Simulation summary

Compound	Space group	Functional	Specific surface energy [J m-2]
La2S3(201)	Pnma, No. 62	DFT-r2SCAN	0.59